Simulation summary

| formula | case | method | remark | transition level above valence band of amorphous InGa3Zn2O8 (+6/+5) [eV] |
|---|---|---|---|---|
| O vacancy with 2 N in place of 2 O beside it near the interface of amorphous Al2O3 on amorphous InGa3Zn2O8 | 0.7 Å into the amorphous Al2O3 from interface 1 | DFT-HSE06 | one site in one model; a metastable level; the glass itself may hold the carrier; a lower electronic state wasn't relaxed; the defect moves or rebonds away from this site; an unsure charge correction; a broken-symmetry spin state; this method missed its lab check | 0.66 |